Relaxed structures from a DFT study of Hg on Sn's site in SnO2 (P42/mnm)

They can include metastable forms, forms that only their symmetry keeps from distorting, and reference structures, such as a clean host or a free molecule. Many lattices were held, and may come from another functional. Learned potentials proposed many of the starting structures, and made any amorphous part.

A supercell with the defect (1 Hg, 80 O and 39 Sn atoms, charge -1, net moment 1 μB), relaxed in HSE06:
120
Lattice="9.5191 -4.7596 -6.4013 -4.7596 -9.5191 6.4013 -9.5191 4.7596 -6.4013" pbc="T T T"
O 1.002 -1.003 -10.984
O 1.511 -3.371 -9.562
O -1.477 -1.467 -9.583
Sn 0.023 -0.024 -9.579
O -3.323 1.469 -9.598
O -3.842 -5.676 -8.015
O 3.843 -3.851 -7.984
O -0.918 -3.838 -7.999
Sn -2.386 -2.386 -8
Sn 2.393 -2.389 -7.988
O -3.848 -0.927 -8.001
O 0.936 -0.935 -7.962
O -5.693 0.92 -8
O -3.247 -8.008 -6.402
O -1.449 -6.204 -6.4
O 3.305 -6.218 -6.401
Sn -4.764 -4.774 -6.405
Sn 0.003 -4.758 -6.398
Sn 4.775 -4.766 -6.399
O -3.308 -3.311 -6.402
O 1.465 -3.31 -6.389
O 6.22 -3.303 -6.407
O -6.218 -1.46 -6.403
O -1.466 -1.463 -6.402
Sn -4.764 -0.001 -6.405
Sn 0 0 -6.401
O -8.061 1.462 -6.395
O -3.314 1.461 -6.413
O -0.917 -8.592 -4.79
O 3.842 -8.581 -4.811
Sn -7.135 -7.147 -4.807
Sn -2.374 -7.135 -4.79
Sn 2.379 -7.139 -4.803
Sn 7.136 -7.148 -4.79
O -3.837 -5.677 -4.797
O 0.924 -5.684 -4.798
O 5.674 -5.689 -4.791
O -5.684 -3.838 -4.805
O -0.921 -3.839 -4.801
O 3.837 -3.841 -4.804
Sn -7.137 -2.379 -4.801
Sn -2.386 -2.385 -4.804
Sn 2.38 -2.376 -4.794
O -8.595 -0.926 -4.803
O -3.845 -0.925 -4.805
O 0.92 -0.919 -4.809
O -5.698 0.905 -4.812
Sn -7.131 2.374 -4.772
O -5.702 -8.576 -4.681
O -1.386 -11.025 -3.162
Sn 0.007 -9.527 -3.199
Sn 4.746 -9.518 -3.208
O 1.458 -8.061 -3.201
O 6.207 -8.071 -3.198
O -3.293 -8.043 -3.182
O -6.233 -6.199 -3.198
O -1.448 -6.208 -3.197
O 3.299 -6.217 -3.2
Sn -9.512 -4.764 -3.202
Sn -4.766 -4.763 -3.202
Sn 0.006 -4.756 -3.199
Sn 4.752 -4.755 -3.2
O -8.058 -3.302 -3.202
O -3.311 -3.311 -3.205
O 1.474 -3.32 -3.204
O -6.218 -1.459 -3.201
O -1.467 -1.476 -3.22
O -10.967 -1.448 -3.203
Sn -9.505 -0.002 -3.193
Sn -4.767 0.008 -3.203
O -3.373 1.506 -3.239
O 0.943 -0.943 -1.72
Sn 2.371 -11.893 -1.63
O 0.938 -10.424 -1.59
O -5.679 -8.6 -1.593
O -0.914 -8.594 -1.597
O 3.836 -8.593 -1.598
Sn -7.139 -7.143 -1.608
Sn -2.373 -7.135 -1.597
Sn 2.378 -7.14 -1.6
O -8.596 -5.678 -1.598
O -3.838 -5.68 -1.601
O 0.924 -5.682 -1.596
O -10.434 -3.831 -1.61
O -5.684 -3.835 -1.603
O -0.923 -3.843 -1.604
Sn -11.895 -2.371 -1.612
Sn -7.138 -2.38 -1.598
Sn -2.385 -2.385 -1.612
Sn 2.376 -2.372 -1.594
O -8.602 -0.938 -1.59
O -3.843 -0.927 -1.612
O -1.445 -10.981 0.012
O 3.301 -10.981 -0.006
Sn 0.004 -9.519 0.003
O -3.294 -8.057 0.001
O 1.458 -8.059 0.002
O -10.979 -6.217 0.005
O -6.224 -6.209 -0.012
O -1.451 -6.208 0.001
Sn -9.534 -4.754 -0.003
Sn -4.762 -4.761 -0.003
Sn 0.005 -4.746 0.003
O -8.065 -3.301 -0.001
O -3.311 -3.315 -0.001
O -1.512 -1.511 0.001
Hg 0 0 0
O 0.933 -10.439 1.598
O -5.695 -8.584 1.561
O -0.912 -8.593 1.6
Sn -7.152 -7.131 1.587
Sn -2.373 -7.133 1.598
O -8.602 -5.668 1.582
O -3.841 -5.682 1.597
O -0.918 -3.843 1.613
O -1.436 -10.989 3.197
Sn -4.783 -9.496 3.177
O -3.282 -8.052 3.182
O -6.27 -6.148 3.16
O -5.761 -8.516 4.583
